Simulation summary

[r2SCAN] ordered Sn₀.₅Ge₀.₅S₀.₅Se₀.₅(100) slab (Pmmn, #59), film 8.0 angstroms in thickness: ionization potential (IP) = 4.79 eV
[HISS] ordered CdS₀.₄Se₀.₄Te₀.₂(010) slab (Cm, #8), film 8.6 angstroms in thickness (remark: doubtful: it includes the strain energy of another functional's geometry): surface energy σ = 0.34 J/m^2
[HSEsol] Ta4Co7IrAl4 (Amm2), middle pair (remark: doubtful: it includes the strain energy of another functional's geometry): energy of the pair relative to the two isolated defects = -0.053 eV
[r2SCAN+SOC] MgPd₂Cu(110) slab (Fm3̄m, #225), film 8.6 angstroms in thickness: near-Fermi-level density of states (DOS, window half-width ≈ 0.2 eV) = 0.238 states/eV per atom